First-principles data

DFT-PBEsol run on Ni₅Pt₃CoFe₃ (space group Pmmm, No. 47) finished: distance from platinum to the furthest atom in its first coordination sphere = 2.671 Å
DFT-PBEsol run on MnFePtNi (space group Pmmm) (remark: not the ground state) finished: distance from platinum to the furthest atom in its first coordination sphere = 2.581 Å
DFT-PBEsol run on CoPt3Ni2 (space group C2/m), +0.75% biaxial strain in the (001) plane finished: distance from platinum to the furthest atom in its first coordination sphere = 2.694 Å, out-of-plane strain normal to (001) = -0.689 %
DFT-r2SCAN run on Ni₂PdPtGe₄ (space group Pm, No. 6), -2% biaxial strain in the (001) plane finished: distance from platinum to the furthest atom in its first coordination sphere = 2.958 Å, out-of-plane strain normal to (001) = 2.219 %
DFT-PBE run on Pt₂Ni₄Si₃ (space group Amm2, No. 38), +1% uniaxial strain along [010] finished: distance from platinum to the furthest atom in its first coordination sphere = 2.438 Å, average transverse strain = -0.458 %
DFT-PBE run on Ni₃PtGeSi₃ (space group Pm, No. 6), +1% biaxial strain in the (010) plane finished: distance from platinum to the furthest atom in its first coordination sphere = 2.879 Å, out-of-plane strain normal to (010) = -1.225 %
DFT-PBEsol run on Al₆Ir₂Pt (space group Pmmm, No. 47) finished: distance from platinum to the furthest atom in its first coordination sphere = 2.805 Å
DFT-PBE run on PtCo₂Fe₃ (space group P2/m, No. 10), -0.75% biaxial strain in the (001) plane finished: distance from platinum to the furthest atom in its first coordination sphere = 2.679 Å, out-of-plane strain normal to (001) = 0.637 %